First-principles data

IrO₆SrTe in P3̄1c, No. 163 was studied in DFT-r2SCAN, where its abs(m_spin) on Ir (SOC) equals 0.36 μB.